| formula | space group | case | functional | remark | result |
|---|---|---|---|---|---|
| SnPd₃Ba | I4mm, No. 107 | - | r²SCAN+rVV10 | - | shear elastic modulus 19 GPa; Young's modulus (Y) 52 GPa |
| YSbSe₃ | P2₁/m, No. 11 | (001) slab | r²SCAN+rVV10 | - | χ (semilocal DFT) 4.57 eV; ionisation potential from a semi-local functional 5.53 eV |
| FeBi₂₅O₃₉ | P1, No. 1 | - | r²SCAN+U | - | crystal density 9.12 g/cc; formation energy with respect to competing phases 5 meV/atom |
| Ni₂ThSi₂ | P4/nmm, No. 129 | - | r²SCAN | - | calculated E_g 0.0 eV |
| TaTi₄N₄ | I4/m, No. 87 | - | r²SCAN+rVV10, for its lowest face | - | surface energy 1.95 J/m²; Φ 3.02 eV |
| Ge7Sb2Te10 | R3m | no spin | r²SCAN+rVV10 | - | enthalpy of formation 0.0 eV/atom |
| RhNiMg₄ | I422, No. 97 | - | r²SCAN+rVV10 | - | enthalpy of formation -0.2 eV/atom |
| Sr3Al5 | P63/mmc | - | r²SCAN | - | bulk elastic modulus 43 GPa |
| AsTe | Fm3̄m, No. 225 | (210) slab | r²SCAN | - | vacuum work function 4.4 eV |
| Rh2ZrGa | I4/mmm | (112) surface | r²SCAN | - | surface formation energy 1.7 J/m² |
| Ga11TiSe30 | P1 | - | HSE | - | calculated E_g 2.2 eV |
| Ga₇CuSi₈O₂₈ | P1, No. 1 | (010) slab | r²SCAN | may be polar | surface formation energy 1.1 J/m² |